Q: What does DFT (r2SCAN) give for Na11Mn8(AsO4)As8 (#3)?
A: The largest atomic magnetic moment is 3.95 μ_B, the magnetization is 0.00 T and the lowest energy among non-FM spin configurations, referenced to FM is -465 meV per magnetic atom.

Task: estimate the DFT (r2SCAN) result for Cr4Se3S (#3).
Answer: density 5.29 g/cm³, signed distance to the hull of all other phases (positive above) 46 meV per atom and cohesive energy E_c 3.78 eV/atom